Simulation summary

## BiSbBr6 (space group C2), sheet, 2 layers
r2SCAN+D3(BJ) results
CBM depth below vacuum: 4.2 eV

## B4 MgO(11-20) slab, film thickness 9.9 Å
DFT (PBEsol) results
CBM depth below vacuum: 2.6 eV
measured: MgO (Fm-3m): electron affinity = 1 eV